## TiAl3 (space group I4/mmm), S trapped at a vacancy of Ti, S next to 3 Ti and 9 Al, one Al atom moved from its own site to a site of Ti, including the vacancy's formation, S taken from S2 gas, removed Ti referred to the pure element
PBEsol on rescaled r²SCAN geometries results
remark: not checked against measurements
solution energy (without zero-point energy): 0.83 eV
solution energy (with zero-point energy from r2SCAN): 0.85 eV